Simulation summary

Ag2SrP4O12 [P4/nbm], absolute temperature 600 K | DFT (r2SCAN) | lattice thermal conductivity along the a axis within a single 100 nm grain: 1.0 W/mK | lattice thermal conductivity along the b axis within a single 100 nm grain: 1.0 W/mK | c-axis lattice thermal conductivity of a single 100 nm grain: 1.0 W/mK
SnCrO4 [C2/m], absolute temperature 600 K | r2SCAN+U | 50% thermal conductivity accumulation frequency: 112 cm⁻¹ | 90% thermal conductivity accumulation frequency: 292 cm⁻¹
orthorhombic GaScSr2O5, absolute temperature 300 K | DFT (r2SCAN) | cubic-to-harmonic force ratio in percent at classical thermal displacements: 17 | Γ_4ph as a percentage of Γ_total for heat-carrying phonons: 11 | coherence contribution to lattice thermal conductivity in percent: 19
ordered In0.5Al0.5P [I-42d] | DFT (r2SCAN) | highest longitudinal-optic (LO) polar mode frequency: 471 cm⁻¹
YBiO3 [C2/m], electrons | r2SCAN + spin-orbit coupling | Seebeck coefficient at 300 K and a carrier concentration of 1e+18 cm⁻³: -546 μV K⁻¹ | Seebeck coefficient at 300 K and a carrier concentration of 1e+19 cm⁻³: -349 μV K⁻¹ | Seebeck coefficient at 300 K and a carrier concentration of 1e+20 cm⁻³: -165 μV K⁻¹ | Seebeck coefficient at 300 K and a carrier concentration of 1e+21 cm⁻³: -48 μV K⁻¹
Sc2CdS4 thiospinel | DFT (r2SCAN) | mean Cd on-site force constant: 93 N/m | mean Sc on-site force constant: 132 N/m | mean S on-site force constant: 122 N/m
GaBiTeO6 [P-31c] | DFT (r2SCAN) | electronic part of the relative permittivity (εel): 4.66 | ionic permittivity: 19.7 | refraction index: 2.16 | double refraction: 0.012 | electronic zero-frequency reflectivity R(0): 0.134 | electronic dipole polarizability: 15.2 Å³ per formula unit
Ba2CaC6O6N6 [R-3], holes | r2SCAN + spin-orbit coupling (remark: The holes are so heavy that they may hop rather than move in bands, which the calculation assumes) | Seebeck coefficient at 600 K and a carrier concentration of 1e+18 cm⁻³: 820 μV K⁻¹ | Seebeck coefficient at 600 K and a carrier concentration of 1e+19 cm⁻³: 622 μV K⁻¹ | Seebeck coefficient at 600 K and a carrier concentration of 1e+20 cm⁻³: 423 μV K⁻¹ | Seebeck coefficient at 600 K and a carrier concentration of 1e+21 cm⁻³: 224 μV K⁻¹
Fe3YSr2O8 [P4/mmm] | r2SCAN+U | Sr root mean square displacement (1D RMSD) at 298 K: 0.085 Å | Y root mean square displacement (1D RMSD) at 298 K: 0.067 Å | Fe root mean square displacement (1D RMSD) at 298 K: 0.064 Å | O root mean square displacement (1D RMSD) at 298 K: 0.089 Å
HoNaS2 [R-3m], absolute temperature 300 K | DFT (r2SCAN) | lattice thermal conductivity along the a axis within a single 100 nm grain: 4.1 W/mK | lattice thermal conductivity along the b axis within a single 100 nm grain: 4.1 W/mK | c-axis lattice thermal conductivity of a single 100 nm grain: 1.1 W/mK
V2Nb2C3 [C2/m] | DFT (r2SCAN) | enthalpy of formation: -0.66 eV/atom
K6CuSi2O8 [P-1] | r2SCAN and HSE06 | static k value: 6.6